Computed values

one-shot HSE06 on r²SCAN+rVV10 orbitals and geometries gives a freestanding (100)-oriented HfO<sub>2</sub> thin film 6 cation layers thick, cut from the ferroelectric orthorhombic Pca2_1 phase (polar axis c, 1×2 cell, bare, doped with 1 N for O and 1 F for O per 51 Å² cell, dopants in the outermost cation layer) (remark: the same calculation in r2SCAN+rVV10 missed its lab check; the doped film is only metastable with the dopants in the middle) an E<sub>seg</sub> relative to the film center (negative favors segregation) of -0.957 eV per N.